According to a collision-limit estimate on PBE0-D3(BJ), the gas-phase reaction Fe(CO)4(CNMe) → Fe(CO)3(CNMe) + CO (CNMe: methyl isocyanide) (remark: not checked against measurements; a ground state's spin is unsure) has a common logarithm of an upper bound on the high-pressure-limit rate constant in s⁻¹ at 200 °C of 2.8, a common logarithm of an upper bound on the high-pressure-limit rate constant in s⁻¹ at 300 °C of 5.9 and a common logarithm of an upper bound on the high-pressure-limit rate constant in s⁻¹ at 400 °C of 8.0. At the PW6B95-D3(BJ)//ωB97X-D3(BJ) level, the gas-phase reaction HfCl4 + HOSiH2OSiH2OH → Hf(OSiH2OSiH2OH)Cl3 + HCl (second reactant: a molecular model of a pair of neighbouring silanols; surface modeled: silica) (remark: not checked against measurements; the new group bends back onto the metal, which a surface may not allow) shows an enthalpy of reaction at 298 K of -53.8 kJ mol⁻¹.